Calculated properties

DFT (r2SCAN) gives Mg2Y2LuIn (P-3m1) (+1.5% biaxial strain in the (0001) plane) a computed band gap of 0.00 eV.

N12 predicts that Fr2NaGaF6 (Fm-3m) has a computed band gap of 5.99 eV.

optB88-vdW gives Mg2Zn3S4Te (R3m) (-1.5% biaxial strain in the (0001) plane) (remark: doubtful: the gap is so narrow that the bands may be crossed or inverted) a computed band gap of 0.10 eV.

evGW0@r2SCAN gives K2PbSTe (P21/m) a computed band gap of 2.18 eV.

DFT (r2SCAN) gives Ta4Nb4MnFe (Cmmm) (+2.4% uniaxial strain along [010]) a computed band gap of 0.00 eV.

DFT (r2SCAN) gives NiCu3Mg2 (P-3m1) (on the lattice of NiCu3Al2) a computed band gap of 0.00 eV.

DFT (r2SCAN) gives AgCoB (P4/nmm) a computed band gap of 0.00 eV.

DFT (LDA) predicts that NaMgAsO4 (I-4) has a computed band gap of 3.82 eV.